Simulation summary

DFT (r2SCAN) run on Ta6MoN7 (P-6) finished: elastic shear modulus = 251 GPa, Young's modulus = 611 GPa